Calculated properties

- GaN, Sc_Ga–B_Ga complex, charge +1, Cs symmetry, local vibrational mode: the 3rd highest of 8, mostly of atoms other than the defect's B: r2SCAN fractional contribution to the mode's kinetic energy from the larger contributor of 2 nitrogen atoms 1.53 Å from the defect's boron 0.33, fraction of the mode's kinetic energy on an N atom 1.53 Å from the defect's B (smaller fraction of 2 such atoms) 0.32, squared amplitude of the normalised mass-weighted eigenvector on one N atom at a distance of 1.49 Å from the defect B 0.27, fractional contribution of the defect's boron atom to the kinetic energy of the mode 0.02
- aqueous complex formation ([Cu(H₂O)₆]^2+ + C₁₀H₈N₂ = [Cu(C₁₀H₈N₂)(H₂O)₄]^2+ + 2 H₂O), ligand, in any protonation state: 2,2′-bipyridine: LC-ωPBE-D3(BJ)/SMD//B3LYP-D4 with no outer waters (remark: the same calculation in ωB97M-V/SMD missed its lab check; the method's mean absolute error on like measurements is 10.4 log units) common logarithm of the equilibrium binding constant at 25 °C 19.2
- monoclinic HfO₂ (P2₁/c), Y_Hf–Ta_Hf complex, lowest-energy structure taken separately for each charge: r2SCAN (remark: the supercell may bias an open shell's anisotropy; not checked against measurements) algebraically smallest eigenvalue of Pij, the elastic dipole tensor, in the -1 charge state with EF at the valence-band edge (positive if the crystal expands) 4.8 eV, middle of the three eigenvalues of the elastic dipole P, charge state q = -1, Fermi level pinned at the VBM, P > 0 for expansion 6.1 eV, most positive principal value of the elastic dipole tensor for charge state -1, Fermi level pinned at the VBM (positive for an expansive defect) 10.3 eV
- Aurivillius-phase SrBi2Ta2O9 (Cmc21), interstitial Mg, with the pure elements as reservoirs: rev-vdW-DF2 with HSE06 band edges (remark: a lower state may be missing; not checked against measurements) defect formation energy at mid-gap -2.75 eV, ground-state defect charge for EF − EV = Eg/2 2 e
- α-Al2O3 (R-3c), Y on Al's site next to Zn on Al's site, charge +1, spin 1, about C1 symmetry, nucleus: Zn with 4 O at 1.87 to 2.05 Å, part of the defect, 2.51 Å from the atom with the most spin: DD-PBE0 on HSE06 geometries (remark: the isotropic part lacks core polarization) isotropic part of the zinc-67 hyperfine coupling -11.7 MHz, axial hyperfine parameter b(⁶⁷Zn) (where A∥ = a + 2b) -0.64 MHz
- amorphous In-Zn oxide (In:Zn = 5:1), O atom (bonded to 3 In and 1 Zn; 3.18 Å from the defect) at interstitial H (charge +1; as a hydroxyl; nearest metals In at 2.6 Å, In at 2.6 Å, In at 2.6 Å, In at 2.8 Å and Zn at 2.8 Å): HSE06 on r²SCAN geometries (remark: such values missed their lab check; a learned potential made the glass; includes a lasting rearrangement of the glass) ¹⁷O quadrupole coupling constant (C_Q) -2.39 MHz
- clean RuAl(110) surface, ordered monolayer of the thiol C6H5F9S (R-SH → RS* + ½ H2, R = 1H,1H,2H,2H-perfluorohexyl), 2.66 molecules per square nanometre, with 1 in the computational cell: r²SCAN+rVV10 on rev-vdW-DF2 geometries (remark: not checked against measurements; r2SCAN+rVV10's magnetism here may be an artefact) reaction energy per molecule relative to the uncoated surface and gas-phase molecules (negative = favorable) -2.80 eV, substrate workfunction (WF) before SAM deposition 4.81 eV
- SiC (P6₃mc), Cl_C at the C core of the vacancy-type Frank partial dislocation, 4H, 1/4[0001] Burgers vector, ⟨11-20⟩ line, (0001) fault, lowest core configuration found, one defect per 12.3 Å of dislocation line: HSE06 on r²SCAN geometries (remark: the same calculation in r2SCAN missed its lab check in Si) Eb to the dislocation (Eb > 0 attractive), EF − E_VBM = 0.74 eV 1.10 eV, Eb to the dislocation (Eb > 0 attractive), EF − E_VBM = 2.27 eV 4.76 eV
- reaction cyclo[C(CH3)CH2CH2CHCH]* → MeCpH* + H* on Hf/N-terminated HfN(100), MeCpH: 1-methylcyclopentadiene: harmonic transition-state theory on r²SCAN+rVV10//rev-vdW-DF2 (remark: the same calculation in rev-vdW-DF2 missed its lab check on barriers) log10(kf/s⁻¹) at 200 °C 1.3, log10(kf/s⁻¹) at 300 °C 3.5, log10(kf/s⁻¹) at 400 °C 5.0, log10 of the reverse rate constant in s⁻¹ at 300 °C, per site at unit coverages 0.2
- Si diffusion along the Σ13 (510)[001] symmetric tilt grain boundary in fcc Al: PBEsol (remark: the same calculation in r2SCAN missed its lab check) segregation energy from the energetically most favorable site in bulk aluminum (negative if exothermic) -0.34 eV
- amorphous 1:2:1 indium-gallium-zinc oxide, O atom (bonded to 2 In, 1 Ga and 1 Zn; 3.08 Å from the defect) at an O vacancy holding two H (charge +2; as one H on metal and a hydroxyl; the missing O was bonded to 2 Ga and 1 Zn; nearest metals Ga at 1.7 Å, Zn at 2.1 Å, Ga at 2.9 Å, Ga at 3.1 Å and Zn at 3.3 Å): HSE06 on r²SCAN geometries (remark: such values missed their lab check; a learned potential made the glass; includes a lasting rearrangement of the glass) ¹⁷O quadrupole coupling constant (C_Q) -1.85 MHz
- rock salt PbS, Mo_Pb defect: HSE06 (remark: a further charge may be stable; this method missed its lab check) highest stable defect charge state 1 e, lowest stable defect charge state 0.00 e
- layered hexagonal (held flat) AlN with Ca on 25% of the cation sites and Sn on 25% of the cation sites, stress-free, one quasi-random Al24Ca12Sn12N48 cell: PBEsol (remark: not checked against measurements) cell parameter a 3.574 Å, c 4.516 Å
- reaction of [Sb(OH)₆]⁻ with H₃PO₄ in water to give [Sb(H₂PO₄)(OH)₅]⁻ and H₂O, ligand, in any protonation state: phosphate: r²SCAN-D4/SMD//B3LYP-D4 with 12 explicit outer waters (remark: not checked against measurements, and ωB97M-V/SMD's mean absolute error on binding constants is 2.5 log units) log Keq at 25 °C -0.9
- (0001)-oriented β-Si₃N₄ with 6.0 NH₂ and 6.0 NH surface species per nm², band of the Si-N stretch of NH2 bonded to Si (one mode per cell) at the reacting site before the step N-Hf(NH2)(NMe2)2* + NH3 → N-Hf(NH2)2(NMe2)* + HNMe2 (earlier: Hf(NMe2)4 binds at N-H and loses NMe2 as HNMe2, then NH3 replaces the grafted group's NMe2 with NH2, releasing HNMe2), A_cell = 1.5 nm²: PBEsol (remark: not checked against measurements; rough, from few k-points) total in-plane IR intensity per cell (both components added) 140 km/mol
- the aqueous equilibrium [Pb(C3H2O4)(H2O)3] + C3H2O4²⁻ ⇌ [Pb(C3H2O4)2(H2O)]²⁻ + 2 H2O, ligand, in any protonation state: malonate: DLPNO-CCSD(T)/CBS//B3LYP-D4 plus ωB97M-V/SMD solvation with no outer waters (remark: the same calculation in ωB97M-V/SMD missed its lab check; the method's mean absolute error on like measurements is 9.5 log units) common logarithm of the equilibrium binding constant at 25 °C 9.6